First-principles data

Task: estimate the DD-PBE0 on HSE06 geometries result for a pair made of H in an interstitial position and C in an interstitial position in Si-I (charge 0, spin 1/2, about C1 symmetry, nucleus: Si with 4 Si at 2.37 to 2.44 Å, 3.34 Å from the atom with the most spin).
Answer: Voronoi atomic spin population ρ 0.040 electrons

Q: What does HSE06 give for a pair made of H in an interstitial position and La replacing Hf in monoclinic HfO₂ (P2₁/c, #14) (charge +1, spin 1/2, about C1 symmetry, nucleus: Hf with 7 O at 2.00 to 2.32 Å, 2.1 Å from the atom with the most spin)?
A: The Voronoi atomic spin population ρ is -0.013 electrons, the net s-electron spin within the atom's projector augmented-wave sphere is -0.001 electrons and the N_d↑ − N_d↓ in the atom's PAW sphere is -0.013 electrons.

Q: What does HSE06 give for Ti in an interstitial position in 4H-SiC (4H polytype, charge 0, spin 1, about Cs symmetry, nucleus: Si with 4 C at 1.86 to 1.98 Å and 1 Ti at 2.45 Å, 2.45 Å from the atom with the most spin, mean of 2 alike) (remark: the ground state is unsure)?
A: The Voronoi atomic spin population ρ is 0.071 electrons, the net s-electron spin within the atom's projector augmented-wave sphere is -0.003 electrons, the spin-up minus spin-down p occupation in the atom's PAW sphere is 0.001 electrons and the N_d↑ − N_d↓ in the atom's PAW sphere is 0.020 electrons.

Task: estimate the HSE06 result for Mg replacing Si in beta-Si₃N₄ (charge 0, spin 1, about Cs symmetry, nucleus: Si with 4 N at 1.65 to 1.77 Å, 3.56 Å from the atom with the most spin, mean of 2 alike).
Answer: Voronoi atomic spin population ρ 0.001 electrons, net s-electron spin within the atom's projector augmented-wave sphere -0.001 electrons, spin-up minus spin-down p occupation in the atom's PAW sphere -0.001 electrons and N_d↑ − N_d↓ in the atom's PAW sphere 0.001 electrons

Q: What does PBEsol on HSE06 geometries give for a pair made of a Si vacancy defect and F replacing O in α-quartz SiO₂ (charge -2, spin 1/2, about C1 symmetry, nucleus: Si with 4 O at 1.60 to 1.65 Å, 1.6 Å from the atom with the most spin) (remark: HSE06, which gave the structure, may spread the hole too far)?
A: The Voronoi atomic spin population ρ is 0.008 electrons.